{"compound": "CoNiSi2", "system": "(010)-oriented film, approximately 12 Å thick, indexed in the unit cell of the ordered structure", "method": "PW91", "DOS near EF (about ±0.2 eV) [states/eV per atom]": 0.487}
{"compound": "SrGa4", "space_group": "I4/mmm", "method": "PBE+D3(BJ)", "DOS near EF (about ±0.2 eV) [states/eV per atom]": 0.211}
{"compound": "Hf3Sb", "space_group": "P63/mmc", "system": "(0001)-oriented surface, 5.2 Å thick film", "method": "LDA", "DOS near EF (about ±0.2 eV) [states/eV per atom]": 1.138}
{"compound": "CuAs2", "space_group": "Pnnm", "system": "(100) surface, 9.5 Å film", "method": "GGA-PBE", "DOS near EF (about ±0.2 eV) [states/eV per atom]": 0.382}
{"compound": "V2CO", "space_group": "R-3m", "system": "(11-20) surface, 8.7 Å film", "method": "GGA-PBE", "DOS near EF (about ±0.2 eV) [states/eV per atom]": 0.632}
{"compound": "TaAl", "space_group": "P-6m2", "system": "(11-20) surface, 8.8 Å film", "method": "optB86b-vdW", "DOS near EF (about ±0.2 eV) [states/eV per atom]": 0.756}
{"compound": "T′-phase lanthanum cuprate", "system": "(100)-oriented surface, 10.0 Å thick film", "method": "PBEsol+D3(BJ)", "DOS near EF (about ±0.2 eV) [states/eV per atom]": 0.243}
{"compound": "BeAlB", "system": "(110)-oriented film, slab thickness of about 9 Å", "method": "WC", "DOS near EF (about ±0.2 eV) [states/eV per atom]": 0.109}
{"compound": "CeTe", "system": "(110) film, about 8 Å thick, with Bi for the outermost Ce", "method": "r²SCAN", "remark": "doubtful", "DOS near EF (about ±0.2 eV) [states/eV per atom]": 0.704, "spin polarization near EF [%]": 49.89}
{"compound": "dihafnium silicide", "system": "(101)-oriented film, slab thickness of about 10 Å", "method": "LDA", "DOS near EF (about ±0.2 eV) [states/eV per atom]": 0.653}
{"compound": "NiFe", "space_group": "R-3m", "method": "LDA", "DOS near EF (about ±0.2 eV) [states/eV per atom]": 1.204, "Fermi velocity averaged over the Fermi surface [10⁵ m/s]": 3.045, "spin polarization near EF [%]": -20.94, "maximum local spin moment [μ_B]": 2.137, "expt.": "Fe0.5Ni0.5 (alloy, Fm-3m): ordered moment = 2.6 μB (for Fe, neutron diffraction and magnetometry)"}
{"compound": "Ta3V2C5", "space_group": "Immm", "system": "(001)-oriented surface, 15.3 Å thick film", "method": "GGA-PBEsol", "DOS near EF (about ±0.2 eV) [states/eV per atom]": 0.534}